First-principles data

compound, symmetry, system, theory, remark, surface energy [J/m2]
Rh2CoSb, I4/mmm, "(100) surface, 3.9 Å film", DFT (LDA), doubtful: it includes the strain energy of another functional's geometry, 2.1
PtPdTe₄, No. 12, "(110) face, film 7.9 angstroms in thickness", hybrid DFT (HSE06), doubtful: it includes the strain energy of another functional's geometry, 0.6
Cu₂HfS₃, No. 11, "(100) face, film 18.1 angstroms in thickness", DFT (PBEsol), -, 0.3
Sc₂HfNiCu₂Al₃, No. 38, "(010) face, film 6.0 angstroms in thickness", hybrid DFT (HSE06), doubtful: it includes the strain energy of another functional's geometry, 1.8